[r2SCAN+rVV10] silanol-terminated SiO₂ (α-cristobalite, (101) face) with 4.9 single ≡Si–OH sites per nm², Si atom (in a molecule with no bond to the surface; bonded to 2 H and 2 N) of intact adsorbed SiH2(NMe2)2, surface concentration Γ = 0.61 nm⁻²: shortest bond length Si-H = 1.47 Å, longest bond length Si-H = 1.48 Å, bond length Si-N = 1.74 Å, height above the adsorbate-free surface's top heavy atom = 1.3 Å
[r2SCAN+rVV10] hydroxylated monoclinic ZrO2(-111), with 4.5 bridging OH per nm², Si atom (bonded to 2 H and 2 N, and to O of the surface) of intact adsorbed SiH2(NHtBu)2, coverage 0.75 per nm² (remark: a bond of the surface opens): shortest bond length Si-H = 1.59 Å, longest bond length Si-H = 1.62 Å, shortest bond length Si-N = 1.75 Å, longest bond length Si-N = 1.79 Å, bond length Si-O (to the surface) = 1.71 Å, height above the adsorbate-free surface's top heavy atom = 0.6 Å
[r2SCAN+rVV10] bare TiN(100), Si atom (bonded to 3 H and Cl, and to N of the surface) of intact adsorbed SiH3Cl, coverage 0.86 per nm² (remark: at best metastable, as a reacted form is lower): shortest bond length Si-H = 1.49 Å, longest bond length Si-H = 1.54 Å, bond length Si-Cl = 2.17 Å, bond length Si-N (to the surface) = 1.97 Å, height above the adsorbate-free surface's top heavy atom = 2.0 Å
[r2SCAN+rVV10] Si(100)-(2×1):H,NH₂ with one of each on every dimer and all NH₂ along the same edge of the row, Si atom (in SiH3; bonded to 3 H, and to N of the surface) of reacted Si2H6 (split into H5NSi (with NH2 from the slab, with no bond to the surface) and SiH3 (on Si)), surface concentration Γ = 0.85 nm⁻² (remark: other products may be lower): shortest bond length Si-H = 1.48 Å, longest bond length Si-H = 1.49 Å, bond length Si-N (to the surface) = 1.72 Å, height above the adsorbate-free surface's top heavy atom = 3.0 Å